Simulation summary

1. Cu3In2GaSe6 (C2): r²SCAN+rVV10 bulk modulus 67 GPa
2. Ti₃Tc₂Zn (P4/mmm): r²SCAN+rVV10 bulk modulus 172 GPa
3. U₂Al₃Si (R3̄m): r2SCAN bulk modulus 84 GPa
4. Sc3MgPt2 (Fd-3m): r2SCAN bulk modulus 103 GPa
5. SiTe (R3m): r²SCAN+rVV10 bulk modulus 42 GPa
6. Mg₇GaV₈O₁₆ (P1̄): r2SCAN bulk modulus 172 GPa
7. Cr₂MnFeAl₂ (P4mm): r2SCAN bulk modulus 99 GPa
8. hexagonal perovskite Ba₃MgIr₂O₉: PBEsol bulk modulus 121 GPa
9. K₂BaBr₆ (P1̄): r²SCAN+rVV10 bulk modulus 18 GPa
10. Ti₂Ni₂Sn (P4₂/mnm): r2SCAN bulk modulus 158 GPa
11. HgS₂O₇ (P1̄): r2SCAN bulk modulus 16 GPa
12. Y₂Co₃Si (R3̄m): PBEsol bulk modulus 143 GPa
13. PmMg₂Ir (Cmcm): r2SCAN bulk modulus 71 GPa
14. TaAu₂ (Immm): r2SCAN bulk modulus 207 GPa
15. RhB₁₂S₁₁O₅₄ (P1): r²SCAN+rVV10 bulk modulus 40 GPa
16. Mg₃Pd₄Sb (R3̄m): r2SCAN bulk modulus 112 GPa